DFT results

Q: What does r2SCAN meta-GGA give for tetragonal AuIrSc2 (No. 123)?
A: The unscreened plasma energy of free electrons is 5.50 eV, the least unscreened plasma energy over polarisations is 4.83 eV, the lowest plasmon is 12.41 eV, the plasmonic quality −ε1/ε2 at 633 nm is 0.39, the sunlight absorbed by an opaque piece is 41 % and the daylight through a 10 nm film is 47 %.

Task: estimate the r2SCAN meta-GGA result for cubic Nb3SrBa4O12 (No. 229).
Answer: mean spins with what they induce (Nb) 0.31 μB

Q: What does r2SCAN meta-GGA give for La6IrPt5 (C2/m)?
A: The plasma frequency is 4.54 eV, the rms Fermi velocity is 6.43 ×10⁵ m/s, the resistivity times mean free path is 16.5 ×10⁻¹⁶ Ω m², the lowest plasma frequency is 4.30 eV, the highest plasma frequency is 4.71 eV and the resistivity times mean free path along best axis is 15.7 ×10⁻¹⁶ Ω m².

Q: What does r²SCAN+U give for orthorhombic V3ZnO8 (No. 45)?
A: The elastic constant (C44) is 45.3 GPa, the elastic constant (C55) is 49.5 GPa and the elastic constant (C66) is 40.5 GPa.

Task: estimate the r2SCAN meta-GGA result for orthorhombic ZnMg2Ba5 (No. 55).
Answer: plasma frequency 1.55 eV, rms Fermi velocity 2.08 ×10⁵ m/s, resistivity times mean free path 46.0 ×10⁻¹⁶ Ω m², lowest plasma frequency 1.29 eV, highest plasma frequency 1.79 eV and resistivity times mean free path along best axis 35.2 ×10⁻¹⁶ Ω m²

Task: estimate the r2SCAN meta-GGA result for CoIr2Pd (R-3m).
Answer: colour CIELAB (L*) 89, colour CIELAB (a*) 2, colour CIELAB (b*) 4 and colour CIELAB (C*) 4

Q: What does r2SCAN meta-GGA give for tetragonal Al2BeS4 (No. 82)?
A: The electron density of states mass is 0.43 m_e, the effective density of conduction states at 300 K is 7.2e+18 per cm³, the distance to the next conduction band is 0.00 eV, the hole mass is 1.4 m_e, the hole density of states mass is 6.6 m_e and the effective density of valence states at 300 K is 4.2e+20 per cm³.

Task: estimate the r2SCAN meta-GGA result for Sr3CaRe2N6 (P-3m1).
Answer: formation energy -0.94 eV per atom